| Compound | Case | Method | Remark | Result |
|---|---|---|---|---|
| bare W(110) | reaction [C4H9S]* + MoO2Cl2 → Cl* + [C4H9S]MoO2Cl* at a full inhibitor layer of butanethiol (bound by BuSH → C4H9S* + ½ H2; 6.1 per nm²), 1.48 nm² cell, gas at 10 Pa | transition-state theory on r2SCAN+rVV10 | not checked against measurements; from a constrained structure, not a true saddle; the adsorbed precursor is ionized, so this holds only at about one per cell; the top may be a constrained point on the way into the layer; with estimated vibrations | Arrhenius activation energy of the reaction from the adsorbed state (400 °C) 2.15 eV; log10 of the prefactor of the reaction from the adsorbed state in s⁻¹ (400 °C) 12.0; log10 of the rate constant of the reaction from the adsorbed state in s⁻¹ (400 °C) -4.1 |
| amorphous HfO2 with 6.7 OH/nm² | reaction O-H* + GaMe3 → O-GaMe2* + CH4 (GaMe3 = trimethylgallium) at a full inhibitor layer of butanethiol (bound by BuSH + OH* → C4H9S* + H2O; 3.3 per nm²), A = 1.19 nm², P = 10 Pa | transition-state theory on rev-vdW-DF2//r2SCAN+rVV10 | not checked against measurements; one patch of a glass that a learned potential made; with estimated vibrations | Arrhenius activation energy of the reaction from the adsorbed state (250 °C) 1.17 eV; log10 of the rate constant of the reaction from the adsorbed state in s⁻¹ (250 °C) 1.8; log10 of the reverse rate constant in s⁻¹ (250 °C) -0.7; Arrhenius activation energy of desorption of the gaseous product (250 °C) 0.09 eV; log10 of the rate constant of desorption of the gaseous product in s⁻¹ (250 °C) 11.7; log10 of the reaction probability per collision (250 °C) -10.3 |
| bare TiN(100) | reaction Ir(acac)3 → IrC5H7O2* + C5H7O2* + C5H7O2* (in which further bonds part too; Ir(acac)3 = tris(acetylacetonato)iridium), 1.78 nm² cell, gas at 10 Pa | transition-state theory on r2SCAN+rVV10 | this method missed its lab check on sticking probabilities; a structure isn't fully relaxed; the adsorbed molecule has a nearly broken bond | Arrhenius activation energy of the reaction from the adsorbed state (250 °C) 0.28 eV; log10 of the prefactor of the reaction from the adsorbed state in s⁻¹ (250 °C) 14.0; log10 of the rate constant of the reaction from the adsorbed state in s⁻¹ (250 °C) 11.3 |
| bare Cu(111) surface | reaction [C6H6N]* + HfCp2Me2 → Me* + [C6H6N]Hf(C5H5)2Me (HfCp2Me2 = bis(cyclopentadienyl)dimethylhafnium) at a full inhibitor layer of aniline (bound by aniline → C6H6N* + ½ H2; 5.4 per nm²), A = 1.48 nm², P = 10 Pa | transition-state theory on r2SCAN+rVV10 | not checked against measurements; a higher saddle may lie on the way; a surface atom is drawn up, over an unknown barrier; an inhibitor lifts off the surface, over an unknown barrier; from a constrained structure, not a true saddle; includes a rearrangement of the surface; the top may be a constrained point on the way into the layer; with estimated vibrations | Arrhenius activation energy of the reaction from the adsorbed state (250 °C) 2.15 eV; log10 of the prefactor of the reaction from the adsorbed state in s⁻¹ (250 °C) 12.0; log10 of the rate constant of the reaction from the adsorbed state in s⁻¹ (250 °C) -8.7; log10 of the reverse rate constant in s⁻¹ (250 °C) 0.9; log10 of the reaction probability per collision (250 °C) -22.9 |